DFT results

When D022 TaNi3 (I4/mmm) is calculated with DFT (PBEsol), the (ρλ)_ab is 12.16 10⁻¹⁶ Ω m² and the ρ × λ parallel to the c axis is 15.69 10⁻¹⁶ Ω m².
When Zr2Ta2Pt (I4/mmm) is calculated with r2SCAN meta-GGA, the ΔEf is -0.45 eV/atom.
When Cu3NiLa2 (Pmm2) is calculated with HSEsol, the density of electronic states g(E) within roughly 0.2 eV on either side of the Fermi level is 0.555 states/eV per atom.
We ran DFT-LDA on HgCdBeS3 (P3m1) and found that its volume is 20.6 Å³/atom.